{"compound": "zinc-blende SiGe", "system": "zinc dopant on a silicon site, an ordered alloy, charge 0, spin 1, about C3v symmetry, nucleus: Ge with 4 Si at 2.40 to 2.41 Å, 3.91 Å from the atom with the most spin, mean of 6 alike", "method": "PBEsol on HSE06 geometries", "remark": "probably depends on the cell's size; the isotropic part lacks core polarization", "isotropic component of the germanium-73 hyperfine tensor [MHz]": -1.00, "⁷³Ge axial hyperfine parameter b (defined by A∥ = a + 2b) [MHz]": -0.68}
{"compound": "rutile GeO2", "space_group": "P42/mnm", "system": "Y on Ge's site, charge 0, spin 1/2, about Cs symmetry, nucleus: Ge with 6 O at 1.88 to 1.91 Å, 4.28 Å from the atom with the most spin, mean of 2 alike", "method": "r2SCAN on HSE06 geometries", "remark": "the isotropic part lacks core polarization", "isotropic component of the germanium-73 hyperfine tensor [MHz]": 1.94, "⁷³Ge axial hyperfine parameter b (defined by A∥ = a + 2b) [MHz]": -0.04}
{"compound": "Ge (germanium)", "system": "indium–vacancy pair, at the measured lattice, charge -2, spin 1/2, about C2h symmetry, nucleus: Ge with 3 Ge at 2.46 to 2.49 Å and 1 In at 2.83 Å, 3.74 Å from the atom with the most spin, mean of 2 alike", "method": "PBEsol on HSE06 geometries", "remark": "probably depends on the cell's size; sensitive to the k-mesh; rough, as it's sensitive to the k-mesh; the isotropic part lacks core polarization", "isotropic component of the germanium-73 hyperfine tensor [MHz]": 2.84, "⁷³Ge axial hyperfine parameter b (defined by A∥ = a + 2b) [MHz]": 0.08}